When Sc6CSe5 (C2/m) is calculated with r²SCAN, the interband part of Im ε(ω) at a photon energy of 0.5 eV is 25, the interband part of Im ε(ω) at a photon energy of 0.75 eV is 8.2, the interband part of Im ε(ω) at a photon energy of 1 eV is 13, the interband part of Im ε(ω) at a photon energy of 1.25 eV is 11, the interband part of Im ε(ω) at a photon energy of 1.5 eV is 6.7 and the interband part of Im ε(ω) at a photon energy of 2 eV is 4.0.